Crystal & Space group & System & Functional & Change in cell volume [%] \\
\hline
ZrTiGe & P$\bar{6}$2m & external pressure of 10 GPa & DFT-r2SCAN & -6.700 \\